First-principles data

SrPt2Zn5 [Immm, no. 71] by r2SCAN -> states at Fermi level with spin-orbit coupling 0.41 per eV per atom